Simulation summary

an extra Mo atom in amorphous TiSi2O6, charge +2, mean over cells' lowest sites
functional: DFT-r2SCAN
remark: a learned potential made the glass
Bader charge on the Mo atom: 1.88 e
M_tot: 2 μ_B

bare (001) surface of C54-TiSi2, Mo atom (in C6MoO5; bonded to 6 C) of reacted Mo(CO)6 (split into C6MoO5 (on Si and Ti) and O (on Si and Ti)), coverage 0.64 per nm²
functional: r2SCAN on r2SCAN+rVV10 geometries
remark: the thin slab distorts; the surface is metastable, as it has a lower form; other products may be lower
ground-state Bader charge of Mo: 1.36 e
Mo Bader charge (core-hole state, incl. hole charge): 1.06 e
ΔN_Bader of the adsorbate (core-hole state minus ground state, overestimates charge transfer): 0.59

non-crystalline HfO2 carrying 6.7 OH per nm² of surface, Mo atom (in a molecule with no bond to the surface; bonded to 6 C) of intact adsorbed Mo(CO)6, coverage 0.84 per nm²
functional: r2SCAN on r2SCAN+rVV10 geometries
remark: one small patch, and a learned potential made the glass
ground-state Bader charge of Mo: 1.40 e
Mo Bader charge (core-hole state, incl. hole charge): 1.12 e
ΔN_Bader of the adsorbate (core-hole state minus ground state, overestimates charge transfer): 0.05

clean Cu(100), Mo atom (in C5MoO5; bonded to 5 C, and to 4 Cu of the surface) of reacted Mo(CO)6 (split into C5MoO5 (on Cu) and CO (on Cu)), coverage 0.99 per nm²
functional: r2SCAN on r2SCAN+rVV10 geometries
remark: other products may be lower
ground-state Bader charge of Mo: 1.23 e
Mo Bader charge (core-hole state, incl. hole charge): 0.88 e
ΔN_Bader of the adsorbate (core-hole state minus ground state, overestimates charge transfer): 0.91

ZrSi2 [No. 63], molybdenum interstitial defect (Mo_i)
functional: DFT-r2SCAN
Bader charge on Mo: -0.59 e
atomic magnetic moment of molybdenum: 0 μ_B
defect relaxation volume: 23.8 Å3
shortest Mo-Si interatomic distance: 2.34 Å
shortest Mo-Zr interatomic distance: 2.91 Å

p(2×1)-O/Mo(110) (0.5 ML, threefold hollow), surface Mo atom (bonded to O and 10 Mo, and to 2 C of the adsorbate; 1.0 Å below the adsorbate-free surface's top heavy atom) beside intact adsorbed tricarbonyl(1,3-cyclohexadiene)ruthenium, coverage 0.89 per nm²
functional: r2SCAN on r2SCAN+rVV10 geometries
remark: a bond of the surface opens
ground-state Bader charge of Mo: 0.81 e
Mo Bader charge (core-hole state, incl. hole charge): 0.33 e

bare CoSi2(111), ending in a Si-Co-Si trilayer, Mo atom (bonded to O and 4 Cl, and to Si and Co of the surface) of intact adsorbed MoOCl4, coverage 0.91 per nm²
functional: r2SCAN on r2SCAN+rVV10 geometries
remark: partly dissociated, with a bond stretched by over 18%; at best metastable, as a reacted form is lower
ground-state Bader charge of Mo: 1.57 e
Mo Bader charge (core-hole state, incl. hole charge): 1.20 e
local spin magnetic moment on Mo in the ground state: 1.69 μ_B
spin magnetic moment localised on the molybdenum site with the core-level vacancy present: 1.50 μ_B
ΔN_Bader of the adsorbate (core-hole state minus ground state, overestimates charge transfer): 1.20

surface of dried amorphous SiO2, with exposed Si atoms under strain and 1.4 free OH per square nanometre, Mo atom (bonded to 12 C, and to Si of the surface) of intact adsorbed Mo(C6H6)2, coverage 0.69 per nm²
functional: r2SCAN on r2SCAN+rVV10 geometries
remark: one small patch, and a learned potential made the glass; the surface is metastable, as it has a lower form
ground-state Bader charge of Mo: 1.04 e
Mo Bader charge (core-hole state, incl. hole charge): 0.78 e
ΔN_Bader of the adsorbate (core-hole state minus ground state, overestimates charge transfer): 0.30

2H-MoS2 [P63/mmc], P on S's site next to a vacancy of Mo, 2H polytype, at the measured lattice, charge -3, atom: Mo with 5 S at 2.36 to 2.42 Å and 1 P at 2.47 Å, 2.5 Å from the defect
functional: DFT-r2SCAN
ground-state Bader charge of Mo: 1.11 e
Bader charge difference Δq of Mo (defective minus pristine crystal): -0.13 e